First-principles data

With PBEsol, we obtain for MoIr3 (P6_3/mmc, hexagonal) (+3% uniaxial deformation along [1-100], cell otherwise fixed) a density of states within about 0.2 eV of the Fermi energy of 0.622 states/eV per atom, a strain energy of 23.90 meV/atom and a uniaxial stress (tension positive) of 17.51 GPa.
With r2SCAN+rVV10, we obtain for ordered GeSe0.25Te0.75 (Pm, monoclinic) (-0.8% [100] uniaxial strain) a longest Te–neighbour distance in the first coordination sphere of 3.311 Å and a mean transverse normal strain of 0.171 %.
With PBEsol, we obtain for ScTiCu4Ga2 (P4/mmm, tetragonal) a cell length a of 4.426 Å, a lattice parameter c of 5.839 Å, a D_calc of 7.062 g/cm^3 and a mean nearest-neighbor separation of 2.639 Å.
With LDA, we obtain for CSe2 (carbon diselenide) (Pbcn, orthorhombic) an atomic volume of 25.4 Å^3/atom.
Calculations on LaSeO (Cmce, orthorhombic) with MACE-MPA-0 (machine-learned potential) yield an atomic volume of 21.0 Å^3/atom.
Calculations on ordered In1.5Al1.5NAs2 (P3m1, trigonal) with r2SCAN yield an atomic volume of 21.0 Å^3/atom.
Calculations on Ta3ReS6Se2 (Imm2) with r2SCAN (remark: doubtful: it includes the strain energy of another functional's geometry) yield a formation energy per atom of -1.02 eV per atom.
With PBEsol0, we obtain for LiHgSeH (R-3m) a theoretical lowest direct bandgap of 2.303 eV.